Computed values

Compound; Symmetry; System; Method; Remark; Result
HgZnO2; R-3m; temperature: 300, mass of: Hg, mass: 107.9; Boltzmann equation in the hybrid HSE06, with Hg's mass set to 107.9; -; "⟨κ_l⟩ (300 K, BTE, HSE06, one element assigned a different mass) 7.19 W/m-K; largest eigenvalue of the κ_l tensor at 300 K (Peierls–Boltzmann equation, HSE06, mass of one species rescaled) 10.83 W/m-K; smallest eigenvalue of κ_lat (HSE06, phonon BTE, T = 300 K, one element's mass altered) 5.37 W/m-K; κ_L,max/κ_L,min at 300 K (HSE06 phonon BTE, mass of one element altered) 2.02; isotopically pure κ_lat at 300 K (orientational average, phonon BTE, HSE06, mass substitution on one element) 7.25 W/m-K; mean relative phonon linewidth at 300 K (BTE, HSE06, one element's mass changed) 4.66 %"
KPt2S3; R-3m; temperature: 300, mass of: K, mass: 7.0; Boltzmann equation in the hybrid HSE06, with K's mass set to 7; -; "⟨κ_l⟩ (300 K, BTE, HSE06, one element assigned a different mass) 8.04 W/m-K; largest eigenvalue of the κ_l tensor at 300 K (Peierls–Boltzmann equation, HSE06, mass of one species rescaled) 11.67 W/m-K; smallest eigenvalue of κ_lat (HSE06, phonon BTE, T = 300 K, one element's mass altered) 0.77 W/m-K; κ_L,max/κ_L,min at 300 K (HSE06 phonon BTE, mass of one element altered) 15.25; isotopically pure κ_lat at 300 K (orientational average, phonon BTE, HSE06, mass substitution on one element) 8.08 W/m-K; mean relative phonon linewidth at 300 K (BTE, HSE06, one element's mass changed) 1.80 %"
monoclinic scandium oxyfluoride; -; temperature: 300, grain: 20, mass of: Sc, mass: 91.2; Boltzmann equation in the hybrid HSE06, with Sc's mass set to 91.2; -; "⟨κ_l⟩ (300 K, BTE, HSE06, one element assigned a different mass) 6.57 W/m-K; largest eigenvalue of the κ_l tensor at 300 K (Peierls–Boltzmann equation, HSE06, mass of one species rescaled) 8.09 W/m-K; smallest eigenvalue of κ_lat (HSE06, phonon BTE, T = 300 K, one element's mass altered) 5.00 W/m-K; κ_L,max/κ_L,min at 300 K (HSE06 phonon BTE, mass of one element altered) 1.62; isotopically pure κ_lat at 300 K (orientational average, phonon BTE, HSE06, mass substitution on one element) 6.57 W/m-K; mean relative phonon linewidth at 300 K (BTE, HSE06, one element's mass changed) 2.48 %"
AlGeO3; P-31m; temperature: 300, mass of: Ge, mass: 28.1; Boltzmann equation in the hybrid HSE06, with Ge's mass set to 28.1; -; "⟨κ_l⟩ (300 K, BTE, HSE06, one element assigned a different mass) 58.49 W/m-K; largest eigenvalue of the κ_l tensor at 300 K (Peierls–Boltzmann equation, HSE06, mass of one species rescaled) 70.71 W/m-K; smallest eigenvalue of κ_lat (HSE06, phonon BTE, T = 300 K, one element's mass altered) 34.05 W/m-K; κ_L,max/κ_L,min at 300 K (HSE06 phonon BTE, mass of one element altered) 2.08; isotopically pure κ_lat at 300 K (orientational average, phonon BTE, HSE06, mass substitution on one element) 59.19 W/m-K; mean relative phonon linewidth at 300 K (BTE, HSE06, one element's mass changed) 0.61 %"
Ca6TiO8; Fm-3m; temperature: 300, mass of: Ti, mass: 178.5; Boltzmann equation in the hybrid HSE06, with Ti's mass set to 178.5; -; "⟨κ_l⟩ (300 K, BTE, HSE06, one element assigned a different mass) 6.12 W/m-K; largest eigenvalue of the κ_l tensor at 300 K (Peierls–Boltzmann equation, HSE06, mass of one species rescaled) 6.12 W/m-K; smallest eigenvalue of κ_lat (HSE06, phonon BTE, T = 300 K, one element's mass altered) 6.12 W/m-K; κ_L,max/κ_L,min at 300 K (HSE06 phonon BTE, mass of one element altered) 1.00; isotopically pure κ_lat at 300 K (orientational average, phonon BTE, HSE06, mass substitution on one element) 6.20 W/m-K; mean relative phonon linewidth at 300 K (BTE, HSE06, one element's mass changed) 2.17 %"
Ag2CdZn3Ga2S8; P1; temperature: 300, mass of: Ag, mass: 197.0; Boltzmann equation in the hybrid HSE06, with Ag's mass set to 197; -; "⟨κ_l⟩ (300 K, BTE, HSE06, one element assigned a different mass) 2.81 W/m-K; isotopically pure κ_lat at 300 K (orientational average, phonon BTE, HSE06, mass substitution on one element) 2.83 W/m-K; mean relative phonon linewidth at 300 K (BTE, HSE06, one element's mass changed) 1.69 %; off-diagonal share of the phonon thermal conductivity at 300 K in an HSE06 BTE calculation with the mass of one atomic species changed 3.92 %; proportion of heat-carrying phonon scattering due to 4-phonon interactions at 300 K (Peierls-Boltzmann equation, HSE06 hybrid functional, one element assigned a different mass) 16.4 %; κ_L-weighted median phonon MFP at 300 K (HSE06 BTE, one element's atomic mass modified) 200.6 nm"
orthorhombic lanthanum lutetium oxide; -; temperature: 300, grain: 20, mass of: Lu, mass: 27.0; Boltzmann equation in the hybrid HSE06, with Lu's mass set to 27; -; "⟨κ_l⟩ (300 K, BTE, HSE06, one element assigned a different mass) 2.69 W/m-K; largest eigenvalue of the κ_l tensor at 300 K (Peierls–Boltzmann equation, HSE06, mass of one species rescaled) 2.90 W/m-K; smallest eigenvalue of κ_lat (HSE06, phonon BTE, T = 300 K, one element's mass altered) 2.53 W/m-K; κ_L,max/κ_L,min at 300 K (HSE06 phonon BTE, mass of one element altered) 1.15; isotopically pure κ_lat at 300 K (orientational average, phonon BTE, HSE06, mass substitution on one element) 2.71 W/m-K; mean relative phonon linewidth at 300 K (BTE, HSE06, one element's mass changed) 5.17 %"
Ruddlesden–Popper LiLaTiO4; -; temperature: 300, mass of: Li, mass: 107.9; Boltzmann equation in the hybrid HSE06, with Li's mass set to 107.9; -; "⟨κ_l⟩ (300 K, BTE, HSE06, one element assigned a different mass) 3.97 W/m-K; largest eigenvalue of the κ_l tensor at 300 K (Peierls–Boltzmann equation, HSE06, mass of one species rescaled) 4.65 W/m-K; smallest eigenvalue of κ_lat (HSE06, phonon BTE, T = 300 K, one element's mass altered) 2.60 W/m-K; κ_L,max/κ_L,min at 300 K (HSE06 phonon BTE, mass of one element altered) 1.79; isotopically pure κ_lat at 300 K (orientational average, phonon BTE, HSE06, mass substitution on one element) 4.03 W/m-K; mean relative phonon linewidth at 300 K (BTE, HSE06, one element's mass changed) 3.77 %"
K2HfO3; P63/mcm; temperature: 300, mass of: K, mass: 156.0; Boltzmann equation in the hybrid HSE06, with K's mass set to 156; -; "⟨κ_l⟩ (300 K, BTE, HSE06, one element assigned a different mass) 3.36 W/m-K; largest eigenvalue of the κ_l tensor at 300 K (Peierls–Boltzmann equation, HSE06, mass of one species rescaled) 3.84 W/m-K; smallest eigenvalue of κ_lat (HSE06, phonon BTE, T = 300 K, one element's mass altered) 2.38 W/m-K; κ_L,max/κ_L,min at 300 K (HSE06 phonon BTE, mass of one element altered) 1.61; isotopically pure κ_lat at 300 K (orientational average, phonon BTE, HSE06, mass substitution on one element) 3.39 W/m-K; mean relative phonon linewidth at 300 K (BTE, HSE06, one element's mass changed) 2.24 %"
PtVO4; I41md; temperature: 300, mass of: Pt, mass: 51.0; Boltzmann equation in the hybrid HSE06, with Pt's mass set to 51; without scattering by spins; "⟨κ_l⟩ (300 K, BTE, HSE06, one element assigned a different mass) 19.62 W/m-K; largest eigenvalue of the κ_l tensor at 300 K (Peierls–Boltzmann equation, HSE06, mass of one species rescaled) 24.71 W/m-K; smallest eigenvalue of κ_lat (HSE06, phonon BTE, T = 300 K, one element's mass altered) 17.08 W/m-K; κ_L,max/κ_L,min at 300 K (HSE06 phonon BTE, mass of one element altered) 1.45; isotopically pure κ_lat at 300 K (orientational average, phonon BTE, HSE06, mass substitution on one element) 19.64 W/m-K; a-axis lattice thermal conductivity at 300 K (BTE, HSE06, atomic mass of one element modified) 17.08 W/m-K"
MgZn3S4; P-43m; temperature: 300, mass of: Mg, mass: 65.4; Boltzmann equation in the hybrid HSE06, with Mg's mass set to 65.4; -; "⟨κ_l⟩ (300 K, BTE, HSE06, one element assigned a different mass) 27.99 W/m-K; largest eigenvalue of the κ_l tensor at 300 K (Peierls–Boltzmann equation, HSE06, mass of one species rescaled) 27.99 W/m-K; smallest eigenvalue of κ_lat (HSE06, phonon BTE, T = 300 K, one element's mass altered) 27.99 W/m-K; κ_L,max/κ_L,min at 300 K (HSE06 phonon BTE, mass of one element altered) 1.00; isotopically pure κ_lat at 300 K (orientational average, phonon BTE, HSE06, mass substitution on one element) 30.24 W/m-K; mean relative phonon linewidth at 300 K (BTE, HSE06, one element's mass changed) 1.85 %"
Sc3GaO6; R-3; temperature: 300, mass of: Ga, mass: 45.0; Boltzmann equation in the hybrid HSE06, with Ga's mass set to 45; -; "⟨κ_l⟩ (300 K, BTE, HSE06, one element assigned a different mass) 13.76 W/m-K; largest eigenvalue of the κ_l tensor at 300 K (Peierls–Boltzmann equation, HSE06, mass of one species rescaled) 14.19 W/m-K; smallest eigenvalue of κ_lat (HSE06, phonon BTE, T = 300 K, one element's mass altered) 12.91 W/m-K; κ_L,max/κ_L,min at 300 K (HSE06 phonon BTE, mass of one element altered) 1.10; isotopically pure κ_lat at 300 K (orientational average, phonon BTE, HSE06, mass substitution on one element) 13.78 W/m-K; mean relative phonon linewidth at 300 K (BTE, HSE06, one element's mass changed) 1.50 %"
CuCrTe2; R3m; temperature: 300, mass of: Te, mass: 79.0; Boltzmann equation in the hybrid HSE06, with Te's mass set to 79; "without scattering by electrons or spins, k-mesh untested; metallic, and in good metals electrons carry most of the heat; the lattice part leaves out scattering by electrons, so may be too high"; "⟨κ_l⟩ (300 K, BTE, HSE06, one element assigned a different mass) 3.48 W/m-K; largest eigenvalue of the κ_l tensor at 300 K (Peierls–Boltzmann equation, HSE06, mass of one species rescaled) 3.82 W/m-K; smallest eigenvalue of κ_lat (HSE06, phonon BTE, T = 300 K, one element's mass altered) 2.80 W/m-K; κ_L,max/κ_L,min at 300 K (HSE06 phonon BTE, mass of one element altered) 1.37; isotopically pure κ_lat at 300 K (orientational average, phonon BTE, HSE06, mass substitution on one element) 3.50 W/m-K; a-axis lattice thermal conductivity at 300 K (BTE, HSE06, atomic mass of one element modified) 3.82 W/m-K"
chalcopyrite lithium indium selenide; -; temperature: 300, mass of: Li, mass: 63.5; Boltzmann equation in the hybrid HSE06, with Li's mass set to 63.5; -; "⟨κ_l⟩ (300 K, BTE, HSE06, one element assigned a different mass) 4.82 W/m-K; largest eigenvalue of the κ_l tensor at 300 K (Peierls–Boltzmann equation, HSE06, mass of one species rescaled) 5.87 W/m-K; smallest eigenvalue of κ_lat (HSE06, phonon BTE, T = 300 K, one element's mass altered) 4.30 W/m-K; κ_L,max/κ_L,min at 300 K (HSE06 phonon BTE, mass of one element altered) 1.37; isotopically pure κ_lat at 300 K (orientational average, phonon BTE, HSE06, mass substitution on one element) 4.92 W/m-K; mean relative phonon linewidth at 300 K (BTE, HSE06, one element's mass changed) 1.38 %"
ScInN2; Pmc2_1; temperature: 300, mass of: In, mass: 69.7; Boltzmann equation in the hybrid HSE06, with In's mass set to 69.7; -; "⟨κ_l⟩ (300 K, BTE, HSE06, one element assigned a different mass) 60.88 W/m-K; largest eigenvalue of the κ_l tensor at 300 K (Peierls–Boltzmann equation, HSE06, mass of one species rescaled) 69.61 W/m-K; smallest eigenvalue of κ_lat (HSE06, phonon BTE, T = 300 K, one element's mass altered) 52.64 W/m-K; κ_L,max/κ_L,min at 300 K (HSE06 phonon BTE, mass of one element altered) 1.32; isotopically pure κ_lat at 300 K (orientational average, phonon BTE, HSE06, mass substitution on one element) 61.05 W/m-K; mean relative phonon linewidth at 300 K (BTE, HSE06, one element's mass changed) 0.50 %"
Mg4ZnSe5; P2_1; temperature: 300, grain: 20, mass of: Zn, mass: 24.3; Boltzmann equation in the hybrid HSE06, with Zn's mass set to 24.3; -; "⟨κ_l⟩ (300 K, BTE, HSE06, one element assigned a different mass) 15.44 W/m-K; largest eigenvalue of the κ_l tensor at 300 K (Peierls–Boltzmann equation, HSE06, mass of one species rescaled) 16.63 W/m-K; smallest eigenvalue of κ_lat (HSE06, phonon BTE, T = 300 K, one element's mass altered) 14.57 W/m-K; κ_L,max/κ_L,min at 300 K (HSE06 phonon BTE, mass of one element altered) 1.14; isotopically pure κ_lat at 300 K (orientational average, phonon BTE, HSE06, mass substitution on one element) 16.41 W/m-K; mean relative phonon linewidth at 300 K (BTE, HSE06, one element's mass changed) 0.83 %"